DFT results

α-quartz SiO2(10-10) with 7.6 vicinal silanols per nm², etch step (*O)3SiF + HF(g) + H2O(g) → (*O)2SiF2 + *OH + H2O(g) (HF breaking the Si-O back bond, with H2O as the proton's relay), 1.31 nm² cell
functional: ωB97M-V//r²SCAN+rVV10 with a CCSD(T) cluster correction
remark: not checked against measurements; the reference surface relaxed to a lower form
joint adsorption energy of both molecules prior to reaction, with negative values for bound states: -1.22 eV
energy of reaction between the separated reactants and the separated products: 0.15 eV
E(adsorbed products) − E(separated reactants): -0.30 eV

a free-standing (111) film of 8 cation layers cut from monoclinic (P21/c) Hf0.5Zr0.5O2, Hf and Zr in alternate planes, in-plane lattice relaxed, with areas as cut, bare
functional: r²SCAN+rVV10
remark: not checked against measurements
lower principal in-plane strain from the bulk's lattice (positive if tensile): -1.46 %
higher principal in-plane strain from the bulk's lattice (positive if tensile): 0.11 %
energy gained by relaxing the in-plane lattice: 6.9 meV per cation

bare TiN(100), MoCl5 adsorbed on a full inhibitor layer of butylphosphonic acid (bound by BuPO3H2 → PC4H10O3* + ½ H2; 5.6 per nm²), less one molecule per cell,, 1.78 nm² cell
functional: transition-state theory on r²SCAN+rVV10
remark: not checked against measurements; each molecule is taken to wait as the bound ion; the adsorbed precursor is ionized, so this holds only at about one per cell; with estimated vibrations
activation energy of non-dissociative desorption at 400 °C (Arrhenius): 1.59 eV
log10 of the pre-exponential factor for molecular desorption in s⁻¹ at 400 °C: 16.8
decadic logarithm of the molecular desorption rate constant in s⁻¹ at 250 °C: 1.5
decadic logarithm of the molecular desorption rate constant in s⁻¹ at 400 °C: 5.0
decadic logarithm of the molecular desorption rate constant in s⁻¹ at 550 °C: 7.1

bare Si(100), with buckled dimers (p(2×2)), surface Si atom (bonded to 3 Si, and to Cl of the adsorbate; 0.3 Å below the adsorbate-free surface's top heavy atom) beside reacted ClF3 (split into Cl (on Si) and 3 × F (on Si)), coverage 0.85 per nm²
functional: HSE06 ΔSCF on r²SCAN+rVV10 geometries
remark: other products may be lower
Si 2p3/2 core-electron binding energy (CEBE) from the adsorbate-free substrate's vacuum level on a scale anchored to one measured line: 105.13 eV
ΔBE(Si 2p3/2) vs. the substrate peak: 0.84 eV